1. isolated neutral Ti–Sn atom pair, lowest-energy electronic state found: scalar-relativistic r²SCAN highest occupied orbital energy (0.6 Å apart) -3.74 eV, highest occupied orbital energy (0.7 Å apart) -3.39 eV, highest occupied orbital energy (0.8 Å apart) -2.42 eV, highest occupied orbital energy (0.9 Å apart) -3.88 eV, highest occupied orbital energy (1 Å apart) -3.90 eV, highest occupied orbital energy (1.1 Å apart) -4.17 eV